Q: What does LAK on r2SCAN geometries give for an In atom (bonded to 6 O; 3.85 Å from the defect) at an O vacancy (charge +2; the missing O was bonded to 3 In and 1 Zn; nearest metals Zn at 2.5 Å, In at 2.6 Å, In at 2.7 Å, In at 2.7 Å and In at 3.0 Å) in amorphous oxide of In and Zn in the atomic ratio 5:1 (remark: such values missed their lab check, which had only other elements; a learned potential made the glass)?
A: The C_Q(¹¹⁵In) is 219 MHz.